DFT results

When an O vacancy near the interface of SiO2 on the polar faces of Al0.25Ga0.75N (5.9 Å into the amorphous SiO2 from interface 1, the metal face, (0001), of Al0.25Ga0.75N against SiO2, total charge 0, reaction: among the atoms of Si-Si + a free H atom, a step that forms Si-H) is calculated with HISS (remark: one path at one site in one model; not checked against measurements), the final-state total energy relative to the neutral site and atomic H in vacuum is -3.36 eV.